- InPaO4 (P2/c): r²SCAN shear modulus 69 GPa, Young's modulus 176 GPa
- MnZr2O5 (Cmcm): r²SCAN+U density 4.71 g/cm³, energy above competing phases 41 meV/atom
- GaHfSbO6 (P21212): r²SCAN+rVV10 density 7.81 g/cm³, energy above competing phases 25 meV/atom, cohesive energy 5.80 eV/atom
- MnZr3N5 (P21/c): r²SCAN density 6.25 g/cm³, energy above competing phases 97 meV/atom, cohesive energy 6.35 eV/atom, states at Fermi level 0.04 per eV per atom
- Co2AlGe (P-6m2): r²SCAN bulk modulus 159 GPa
- ZnNiFeScO5 (P3m1): r²SCAN+U gain of a spin spiral over the lowest collinear order 8.0 meV per magnetic atom, twist of the spin spiral 761 ° per nm, period of the spin spiral 5 Å, angle from collinear of the spiral's nearest spins that turn 60 °
- Sb2SiS6 (C2/c): r²SCAN+rVV10 density 3.34 g/cm³, energy above competing phases 6 meV/atom, cohesive energy 3.63 eV/atom
- Fr2SrCdAt6 (I4/m), (103) surface: r²SCAN+rVV10 surface energy 0.27 J/m²
- K2Na6Bi2O4Te3 (P-1): r²SCAN+rVV10 net moment 0.00 μB per atom
- Mo12Mn12C5 (F-43m): r²SCAN density 8.41 g/cm³, energy above competing phases 56 meV/atom, cohesive energy 4.99 eV/atom, states at Fermi level 0.69 per eV per atom
- Rb13Fe17O32 (P1): r²SCAN+U net moment 0.08 μB per atom
- CsKLiSb (P-3m1): HSEsol energy of formation -0.52 eV per atom
- B1 CsF: r²SCAN density 4.64 g/cm³, energy above competing phases -351 meV/atom, cohesive energy 3.64 eV/atom [experiment: density = 4.638 g/cm³, cohesive energy = 688 kJ/mol (atomization energy of the solid, per formula unit)]
- Mg3VO4 (Cmmm): r²SCAN largest atomic moment 2.09 μB, magnetisation 0.00 T, lead of parallel spins over the best other order -321 meV per magnetic atom
- Fe13Si2 (P-1): r²SCAN volume 11.5 Å³ per atom
- LiCuMgCrO4 (P2/m): r²SCAN+U volume 9.1 Å³ per atom
- Zr4PtSi4 (C2/m), (114) surface: r²SCAN work function 4.34 eV
- NdMnAsTe (Pmmn): r²SCAN+rVV10 (remark: 4f moments left out) net moment 0.00 μB per atom
- Cr4S5 (Cmcm): r²SCAN net moment 1.56 μB per atom
- TbTiVN4 (Cmc21): r²SCAN (remark: 4f moments left out) net moment 0.00 μB per atom
- NiFeAl2S5 (Cm): r²SCAN+rVV10 energy of formation -0.90 eV per atom
- La3Mg3PdGe2 (P-62m): r²SCAN energy of formation -0.76 eV per atom
- K2NiF4-type Ca2SiO4: r²SCAN electronic permittivity by r2SCAN 3.50
- ScAg2Sn (Pnma): r²SCAN density 7.50 g/cm³, energy above competing phases 199 meV/atom, cohesive energy 3.43 eV/atom, states at Fermi level 0.71 per eV per atom